First-principles data

fourth intermediate in the aqueous cleavage of the Si-O bond of SiF3-OGe(OH)3 (a cluster model of SiGe's oxide) by H3PO4, 3 further explicit waters, etchant at 1 mol/L, associative path; at this point: adduct
functional: B3LYP-D4/C-PCM
Si-O distance (bond to the leaving group): 1.998 Å

Al(CH3CH(CH2)CH3)2F(ad) → Al(CH3CH(CH2)CH3)F(ad) + CH3CH(CH2)CH3(ad) on NiAl(110) (Al/Ni-terminated)
functional: rev-vdW-DF2
Al-C distance in the transition state (breaking bond): 2.75 Å
magnitude of the transition state's imaginary frequency (rigid slab): 52 cm-1
net Bader charge on the adsorbate in the transition state: -0.32 e
zero-point correction to the forward barrier: 0.02 eV

Ni2Al3 [P-3m1], O trapped at a vacancy of Ni
functional: r2SCAN+rVV10 on rescaled r2SCAN geometries
remark: not checked against measurements
log10 of the vacancies per host atom needed to trap half of the O (100 °C): -14.9
log10 of the vacancies per host atom needed to trap half of the O (400 °C): -8.3
log10 of the vacancies per host atom needed to trap half of the O (800 °C): -5.3

InP [F-43m], in tension along [221], other stresses relaxed
functional: GGA-PBEsol
true tensile stress (at 1% tensile strain): 0.96 GPa
true tensile stress (at 2.5% tensile strain): 2.36 GPa
true tensile stress (at 5% tensile strain): 4.57 GPa
true tensile stress (at 7.5% tensile strain): 6.57 GPa
true tensile stress (at 10% tensile strain): 8.28 GPa
true tensile stress (at 12.5% tensile strain): 9.70 GPa

Au [Fm-3m], freestanding [100]-oriented nanowire, 1.56 nm in diameter,, periodic cell containing 45 atoms
functional: r2SCAN meta-GGA
remark: not checked against measurements
excess energy over the bulk crystal (0 K): 0.320 eV/atom
excess energy per nominal surface area (0 K): 1.14 J/m²

In2O3 (Ia-3) with Hf on 3.12% of the In sites (9.5×10²⁰ cm⁻³), periodic array of neutral dopants, site beside 6 O, at the undoped r2SCAN lattice, site symmetry 2, no spin-orbit coupling
functional: r2SCAN meta-GGA
remark: not checked against measurements; another form is close in energy, and other methods may prefer it
band velocity relative to the undoped band's (corrected for the array's band folding, at the Fermi surface): 0.98
spectral weight kept by the unfolded band (at the Fermi surface): 98 %
share of the band on Hf (at the Fermi surface): 0.5 %
share of the band on the replaced atom before doping (at the Fermi surface): 1.7 %

am-InGaZnO4, Zn atom (bonded to 3 O and 1 H; to 4 O without the defect; 1.85 Å from the defect) at an O vacancy holding one H (charge +1; as H on metal; the missing O was bonded to 2 Ga and 1 Zn; nearest metals Ga at 1.8 Å, Zn at 2.0 Å, Ga at 2.8 Å, Zn at 3.2 Å and In at 3.3 Å)
functional: r2SCAN meta-GGA
remark: such values missed their lab check; a learned potential made the glass
quadrupole coupling C_Q of ⁶⁷Zn: -31.0 MHz
field-gradient asymmetry η: 0.89

Li2CuAs [P6_3/mmc], relaxed using the r2SCAN functional
functional: LAK + Boltzmann transport with a constant mean free path
remark: the same calculation in r2SCAN missed its lab check; so anisotropic that a polycrystal's value can lie far from the mean
ordinary weak-field Hall coefficient at 295 K (negative if electron-like) (field along a): -41.6 ×10⁻¹⁰ m³/C
ordinary weak-field Hall coefficient at 295 K (negative if electron-like) (field along c): 70.7 ×10⁻¹⁰ m³/C
ordinary weak-field Hall coefficient at 295 K (negative if electron-like) (averaged over directions): -4.19 ×10⁻¹⁰ m³/C

ionization of the monoanion [Fe(OH)3(H2O)]⁻ to the dianion [Fe(OH)4]²⁻ and H⁺ in aqueous media
functional: r2SCAN-D4/SMD//B3LYP-D4 with 12 explicit outer waters
remark: the same calculation in ωB97M-V/SMD missed its lab check; the method's mean absolute error on like measurements is 2.6 log units
pKa at 25 °C: 11.5

amorphous InGaZnO_x (In/Ga/Zn molar ratio 1/2/1), In atom (bonded to 6 O; 2.99 Å from the defect) at interstitial H (charge +1; as a hydroxyl; nearest metals Ga at 2.4 Å, Zn at 2.7 Å, In at 2.7 Å, Ga at 2.8 Å and In at 3.0 Å)
functional: r2SCAN meta-GGA
remark: such values missed their lab check, which had only other elements; a learned potential made the glass
quadrupole coupling C_Q of ¹¹⁵In: 134 MHz
field-gradient asymmetry η: 0.31

an isolated pair of neutral Sr and Lu atoms, lowest electronic state found, relative to the separate atoms
functional: scalar-relativistic ωB97M-V
remark: not checked against measurements
interaction energy (1.4 Å apart): 45.04 eV
interaction energy (1.5 Å apart): 31.53 eV
interaction energy (1.6 Å apart): 22.27 eV
interaction energy (1.8 Å apart): 11.58 eV
interaction energy (2 Å apart): 6.215 eV
interaction energy (2.2 Å apart): 3.564 eV

gaseous WOCl4(PMe3)⁻, doublet, anion of: tetrachlorooxo(trimethylphosphine)tungsten
functional: ωB97X-D3(BJ)
smallest Cl-W-O angle: 94 degrees
largest Cl-W-O angle: 162 degrees
smallest Cl-W-P angle: 75 degrees
largest Cl-W-P angle: 167 degrees
O-W-P angle: 87 degrees